Computed values

Task: estimate the DFT-LDA result for AgK₇O₄ [Imm2] (remark: doubtful: it includes the strain energy of another functional's geometry).
Answer: enthalpy of formation -1.21 eV atom⁻¹

Q: What does MACE-MPA-0 (machine-learned potential) give for Ni₃PtCo₂ [P3m1] (-3.6% (0001) biaxial strain, out-of-plane dimension fixed)?
A: The strain energy per atom is 58.21 meV atom⁻¹ and the average in-plane stress (tensile positive) is -24.07 GPa.